Computed values

* α-quartz SiO<sub>2</sub>, S replacing O paired with S replacing O (S<sub>O</sub>–S<sub>O</sub>), lowest formation energy configuration for each q: HSE (remark: the supercell may bias an open shell's anisotropy; not checked against measurements) minimum principal component of the elastic dipole tensor, charge state +1, Fermi level at the valence band maximum (positive for expansion) -1.3 eV, P<sub>2</sub> (principal elastic dipole components ordered P<sub>1</sub> ≤ P<sub>2</sub> ≤ P<sub>3</sub>, positive = expansive), q = +1, E<sub>F</sub> = E<sub>VBM</sub> 2.7 eV, most positive principal value of the elastic dipole tensor for charge state +1, Fermi level pinned at the VBM (positive for an expansive defect) 14.3 eV
* monoclinic HfO<sub>2</sub>, Nb replacing Hf paired with Lu replacing Hf (Nb<sub>Hf</sub>–Lu<sub>Hf</sub>), lowest formation energy configuration for each q: HSEsol (remark: the supercell may bias an open shell's anisotropy; not checked against measurements) minimum principal component of the elastic dipole tensor, charge state -1, Fermi level at the valence band maximum (positive for expansion) 2.9 eV, P<sub>2</sub> (principal elastic dipole components ordered P<sub>1</sub> ≤ P<sub>2</sub> ≤ P<sub>3</sub>, positive = expansive), q = -1, E<sub>F</sub> = E<sub>VBM</sub> 3.7 eV, most positive principal value of the elastic dipole tensor for charge state -1, Fermi level pinned at the VBM (positive for an expansive defect) 8.4 eV
* α-Al<sub>2</sub>O<sub>3</sub> [R-3c], Ag interstitial defect (Ag<sub>i</sub>), lowest formation energy configuration for each q: HSE (remark: the same atoms are lower as another defect; the supercell may bias an open shell's anisotropy; not checked against measurements) minimum principal component of the elastic dipole tensor, charge state +3, Fermi level at the valence band maximum (positive for expansion) 19.9 eV, P<sub>2</sub> (principal elastic dipole components ordered P<sub>1</sub> ≤ P<sub>2</sub> ≤ P<sub>3</sub>, positive = expansive), q = +3, E<sub>F</sub> = E<sub>VBM</sub> 19.9 eV, most positive principal value of the elastic dipole tensor for charge state +3, Fermi level pinned at the VBM (positive for an expansive defect) 58.0 eV
* GaAs, Ga monovacancy paired with Se replacing As (V<sub>Ga</sub>–Se<sub>As</sub>), lowest formation energy configuration for each q: HSE (remark: the spin is unsure) lowest eigenvalue of the elastic dipole tensor in charge state 0 (positive for lattice expansion) -7.1 eV, median of the three elastic dipole tensor eigenvalues for the defect with charge 0 (positive when the crystal tends to expand) -7.1 eV, elastic dipole tensor, max. principal value (q = 0, > 0 for expansion) 0.7 eV
* 4H-SiC, Si monovacancy paired with vanadium replacing Si, lowest formation energy configuration for each q: DD-r²SCAN (remark: the spin is unsure; not checked against measurements) minimum principal component of the elastic dipole tensor, charge state -2, Fermi level at the valence band maximum (positive for expansion) 4.6 eV, P<sub>2</sub> (principal elastic dipole components ordered P<sub>1</sub> ≤ P<sub>2</sub> ≤ P<sub>3</sub>, positive = expansive), q = -2, E<sub>F</sub> = E<sub>VBM</sub> 6.5 eV, most positive principal value of the elastic dipole tensor for charge state -2, Fermi level pinned at the VBM (positive for an expansive defect) 10.2 eV